{"compound": "TaNi2Ga", "space_group": "Fm-3m", "system": "(110) surface, 6.3 Å film", "method": "r2SCAN+rVV10", "N(E) within ~0.2 eV of EF [states/eV per atom]": 0.795}